CpH(ads) → Cp(ads) + H(ads) on Ru(10-11) / harmonic transition-state theory on optB88-vdW//rev-vdW-DF2 (remark: the same calculation in rev-vdW-DF2 missed its lab check on barriers) / log₁₀ of the forward rate constant kf (s⁻¹) at 200 °C: 10.7 / log₁₀ of the forward rate constant kf (s⁻¹) at 300 °C: 11.2 / log₁₀ of the forward rate constant kf (s⁻¹) at 400 °C: 11.6 / base-10 logarithm of the per-site reverse rate constant in s⁻¹ at 300 °C and unit coverages: 4.6 / log10 γ at 300 °C, γ = reaction probability per gas-surface collision: 0.0
*MoO2F → *MoO2 + *F over Mo(111) / harmonic transition-state theory on rev-vdW-DF2 (remark: this method missed its lab check on barriers; the saddle has no imaginary mode on a rigid slab) / log₁₀ of the forward rate constant kf (s⁻¹) at 200 °C: 10.3 / log₁₀ of the forward rate constant kf (s⁻¹) at 300 °C: 10.8 / log₁₀ of the forward rate constant kf (s⁻¹) at 400 °C: 11.2 / base-10 logarithm of the per-site reverse rate constant in s⁻¹ at 300 °C and unit coverages: 11.8
breakdown of Al(CH3)F already adsorbed on rhodium (111) into AlF* and CH3* / harmonic transition-state theory on RPBE//rev-vdW-DF2 / log₁₀ of the forward rate constant kf (s⁻¹) at 200 °C: 11.8 / log₁₀ of the forward rate constant kf (s⁻¹) at 300 °C: 11.9 / log₁₀ of the forward rate constant kf (s⁻¹) at 400 °C: 12.0 / base-10 logarithm of the per-site reverse rate constant in s⁻¹ at 300 °C and unit coverages: 11.6
reaction TiBr4* + Si* → TiBr3* + SiBr* on Si-terminated C49-TiSi2(021) (axes a < c < b) / harmonic transition-state theory on optB88-vdW//rev-vdW-DF2 (remark: the same calculation in rev-vdW-DF2 missed its lab check on barriers; the path may rise further; only an estimate, as no saddle converged) / log10(kf/s⁻¹) at 200 °C, per site at unit coverages: 9.2 / log10(kf/s⁻¹) at 300 °C, per site at unit coverages: 9.7 / log10(kf/s⁻¹) at 400 °C, per site at unit coverages: 10.0
elementary step c-(CH(O)CHCHCHCHCH)* → C6H6* + O* over Ir(211) / harmonic transition-state theory on RPBE//rev-vdW-DF2 / log₁₀ of the forward rate constant kf (s⁻¹) at 200 °C: 1.1 / log₁₀ of the forward rate constant kf (s⁻¹) at 300 °C: 3.2 / log₁₀ of the forward rate constant kf (s⁻¹) at 400 °C: 4.6 / base-10 logarithm of the per-site reverse rate constant in s⁻¹ at 300 °C and unit coverages: -7.2
breakdown of Al(CH3)2Cl already adsorbed on copper (111) into Al(CH3)Cl* and CH3* / harmonic transition-state theory on r2SCAN+rVV10//rev-vdW-DF2 (remark: the same calculation in rev-vdW-DF2 missed its lab check on barriers) / log₁₀ of the forward rate constant kf (s⁻¹) at 200 °C: 8.2 / log₁₀ of the forward rate constant kf (s⁻¹) at 300 °C: 9.0 / log₁₀ of the forward rate constant kf (s⁻¹) at 400 °C: 9.6 / base-10 logarithm of the per-site reverse rate constant in s⁻¹ at 300 °C and unit coverages: 10.3 / log10 γ at 300 °C, γ = reaction probability per gas-surface collision: 0.0
decomposition of adsorbed SiH3N(C(CH3)(NCH3))(CH3) to adsorbed N,N'-dimethylacetamidinate and adsorbed SiH3 over the Co/Si-terminated (100) surface of CoSi, Me-amd: N,N'-dimethylacetamidinate / harmonic transition-state theory on r2SCAN+rVV10//rev-vdW-DF2 (remark: the same calculation in rev-vdW-DF2 missed its lab check on barriers; it probably has a faster way to split; only an estimate, as no saddle converged; the slab's lower magnetic state isn't used) / log₁₀ of the forward rate constant kf (s⁻¹) at 200 °C: 11.3 / log₁₀ of the forward rate constant kf (s⁻¹) at 300 °C: 11.5 / log₁₀ of the forward rate constant kf (s⁻¹) at 400 °C: 11.7 / base-10 logarithm of the per-site reverse rate constant in s⁻¹ at 300 °C and unit coverages: 6.6 / log10 γ at 300 °C, γ = reaction probability per gas-surface collision: 0.0
reaction Al(CH3CH(CH2)CH3)2(EtCp)* → Al(CH3CH(CH2)CH3)2* + (EtCp)* on Al-terminated RuAl(100) / harmonic transition-state theory on rev-vdW-DF2 (remark: this method missed its lab check on barriers; no saddle, and the path may rise further) / log₁₀ of the forward rate constant kf (s⁻¹) at 200 °C: 11.5 / log₁₀ of the forward rate constant kf (s⁻¹) at 300 °C: 11.6 / log₁₀ of the forward rate constant kf (s⁻¹) at 400 °C: 11.7 / base-10 logarithm of the per-site reverse rate constant in s⁻¹ at 300 °C and unit coverages: 11.3 / log10 γ at 300 °C, γ = reaction probability per gas-surface collision: 0.0
the reaction SiClN(C(CH3)(NCH(CH3)2))(CH(CH3)2)* → iPr-amd* + SiCl* on Ni/Si-terminated NiSi(111), iPr-amd: N,N'-diisopropylacetamidinate / harmonic transition-state theory on r2SCAN+rVV10//rev-vdW-DF2 (remark: the same calculation in rev-vdW-DF2 missed its lab check on barriers; the surface itself rearranges) / log₁₀ of the forward rate constant kf (s⁻¹) at 200 °C: 4.3 / log₁₀ of the forward rate constant kf (s⁻¹) at 300 °C: 6.0 / log₁₀ of the forward rate constant kf (s⁻¹) at 400 °C: 7.3
the reaction N(CH3)3* → CH3N(CH2)CH3* + H* on Ni(111) / harmonic transition-state theory on RPBE//rev-vdW-DF2 / log₁₀ of the forward rate constant kf (s⁻¹) at 200 °C: 3.5 / log₁₀ of the forward rate constant kf (s⁻¹) at 300 °C: 5.1 / log₁₀ of the forward rate constant kf (s⁻¹) at 400 °C: 6.3 / base-10 logarithm of the per-site reverse rate constant in s⁻¹ at 300 °C and unit coverages: 6.2 / log10 γ at 300 °C, γ = reaction probability per gas-surface collision: -12.4
reaction Ni(CH2CHCH2)(Cp)* → Ni(Cp)* + CH2CHCH2* on Ni-terminated δ-Ni2Si(100) (axes b < a < c) / harmonic transition-state theory on rev-vdW-DF2 (remark: this method missed its lab check on barriers; the saddle is mainly another motion than the bond's breaking) / log₁₀ of the forward rate constant kf (s⁻¹) at 200 °C: 11.0 / log₁₀ of the forward rate constant kf (s⁻¹) at 300 °C: 11.3 / log₁₀ of the forward rate constant kf (s⁻¹) at 400 °C: 11.6 / base-10 logarithm of the per-site reverse rate constant in s⁻¹ at 300 °C and unit coverages: 7.0 / log10 γ at 300 °C, γ = reaction probability per gas-surface collision: 0.0
the reaction Ti(cyclo[CCHCHCHCH])Cl3* → TiCl3* + cyclo[CCHCHCHCH]* on Si-terminated TiSi(210) (axes b < c < a) / harmonic transition-state theory on optB88-vdW//rev-vdW-DF2 (remark: the same calculation in rev-vdW-DF2 missed its lab check on barriers; a bond is so stretched that an adsorbate may be little more than its pieces) / log₁₀ of the forward rate constant kf (s⁻¹) at 200 °C: 11.3 / log₁₀ of the forward rate constant kf (s⁻¹) at 300 °C: 11.6 / log₁₀ of the forward rate constant kf (s⁻¹) at 400 °C: 11.8
Langmuir–Hinshelwood step WF5* + AlH3F* → WHF5* + AlH2F* on W(110) / harmonic transition-state theory on rev-vdW-DF2 (remark: this method missed its lab check on barriers; only an estimate, as no saddle converged; further bonds break past the saddle) / log10(kf/s⁻¹) at 200 °C, per site at unit coverages: 2.5 / log10(kf/s⁻¹) at 300 °C, per site at unit coverages: 4.4 / log10(kf/s⁻¹) at 400 °C, per site at unit coverages: 5.7 / base-10 logarithm of the per-site reverse rate constant in s⁻¹ at 300 °C and unit coverages: 13.1
surface step H2O* + I* ⟶ HI* + OH* on Al3Ti(110) terminated by Al / harmonic transition-state theory on RPBE//rev-vdW-DF2 (remark: a lower minimum lies just before the saddle) / log10(kf/s⁻¹) at 200 °C, per site at unit coverages: 5.4 / log10(kf/s⁻¹) at 300 °C, per site at unit coverages: 6.5 / log10(kf/s⁻¹) at 400 °C, per site at unit coverages: 7.3
decomposition of surface-bound Co(CH3CH(CH2)NC(CH3)NCH(CH3)CH3) to adsorbed Co and adsorbed CH3CH(CH2)NC(CH3)NCH(CH3)CH3 on cobalt (0001) / harmonic transition-state theory on optB88-vdW//rev-vdW-DF2 (remark: the same calculation in rev-vdW-DF2 missed its lab check on barriers) / log₁₀ of the forward rate constant kf (s⁻¹) at 200 °C: 2.2 / log₁₀ of the forward rate constant kf (s⁻¹) at 300 °C: 3.9 / log₁₀ of the forward rate constant kf (s⁻¹) at 400 °C: 5.2 / base-10 logarithm of the per-site reverse rate constant in s⁻¹ at 300 °C and unit coverages: 4.9
the reaction Mo(NH)Br* + H* → Mo(NH)* + HBr* on Mo/N-terminated β-Mo2N(001) / harmonic transition-state theory on optB88-vdW//rev-vdW-DF2 (remark: the same calculation in rev-vdW-DF2 missed its lab check on barriers; probably too high; only an estimate, as no saddle converged) / log10(kf/s⁻¹) at 200 °C, per site at unit coverages: -16.0 / log10(kf/s⁻¹) at 300 °C, per site at unit coverages: -10.7 / log10(kf/s⁻¹) at 400 °C, per site at unit coverages: -6.9